Simulation summary

## monoclinic Ca₂SnGeTe₄ (space group P2/m)
r²SCAN+rVV10 results
computed E_gap: 1.31 eV

## rhombohedral Cs₄ZnP₂ (space group R-3m)
r²SCAN+SOC results
energy separation of the spin-split valence bands: 0.00 meV
linear-in-k valence-band spin-splitting parameter: 0.00 eV Å
spin-orbit-induced spin splitting in the conduction band: 0.00 meV
conduction-band spin-splitting coefficient α: 0.00 eV Å

## KCeCu2Cl8 (space group P-1)
r²SCAN+U results
density of states effective mass for electrons: 6.0 m₀
conduction band effective density of states N_c at 300 K: 3.7e+20 cm^-3
energy difference from the first conduction band to the next with the same spin: 0.12 eV
effective mass (holes): 7.7 m₀
density of states effective mass of holes: 6.0 m₀
300 K effective density of valence-band states N_V: 3.7e+20 cm^-3

## monoclinic Li₂Sn(OH)₆·2H₂O (space group P2₁/c)
r²SCAN+rVV10 results
density of states effective mass of holes: 11 m₀
300 K effective density of valence-band states N_V: 9.6e+20 cm^-3
energy spacing of the two uppermost valence bands: 0.00 eV